First-principles data

HfZrO4 [Pc], W on Hf's site, polar orthorhombic phase, Hf and Zr in alternate (001) planes, charge +1, spin 1/2, about C1 symmetry, nucleus: W with 7 O at 1.93 to 2.21 Å, part of the defect and with the most spin / PBEsol on HSE06 geometries (remark: transition-metal guests' couplings missed their lab check; the orbital term is left out, and may be large; the isotropic part lacks core polarization) / axial hyperfine parameter b for ¹⁸³W (with A∥ = a + 2b): -31.4 MHz